Simulation summary

DFT (r2SCAN) predicts that orthorhombic sodium thallium oxide (Na5TlO4) (Pbca) has an electron mass parallel to the a-axis of 0.41 m_0, an electron effective mass along the c axis of 0.42 m_0 and an electron effective mass along [010] of 0.42 m_0.
DFT (r2SCAN) predicts that monoclinic calcium zinc fluoride (CaZn2F6) (C2/m) has an effective mass of electrons at an angle of 9° to the crystallographic a axis of 0.54 m_0, an electron effective mass along [010] of 0.56 m_0 and an electron effective mass at 9° from c* of 0.60 m_0.
r2SCAN+rVV10 predicts that rhombohedral cesium cerium yttrium sulfide (Cs4CeY3S8) (R-3m) has an in-plane (ab) electron effective mass of 0.53 m_0 and an electron effective mass along the c axis of 0.62 m_0.
r2SCAN+rVV10 predicts that monoclinic C16H12N2S2 (P21/m) has an electron effective mass along a direction 6° from [10−1] of 1.4 m_0 and an electron effective mass along a direction 12° from [101] of 6.0 m_0.
DFT (r2SCAN) predicts that monoclinic rubidium strontium zinc oxide (Rb2SrZn2O4) (C2/m) has an electron effective mass along [010] of 0.34 m_0, an effective mass of electrons at an angle of 10° to the crystallographic a axis of 0.36 m_0 and an electron effective mass at 10° from c* of 0.41 m_0.
r2SCAN+rVV10 gives triclinic C7H7N5O3 (P-1) an effective mass of electrons at an angle of 11° to the crystallographic a axis of 2.5 m_0, an electron effective mass at 17° from c* of 5.8 m_0 and an electron effective mass me* (19° off the b-axis) of 6.6 m_0.
r2SCAN+U+rVV10 gives rhombohedral cesium rubidium vanadium bromide (CsRbV2Br8) (R-3) an in-plane (ab) electron effective mass of 16 m_0 and an electron effective mass along the c axis of 19 m_0.
DFT (r2SCAN) predicts that rhombohedral silver magnesium fluoride (Ag6MgF8) (R-3) has an in-plane (ab) electron effective mass of 0.49 m_0 and an electron effective mass along the c axis of 0.57 m_0.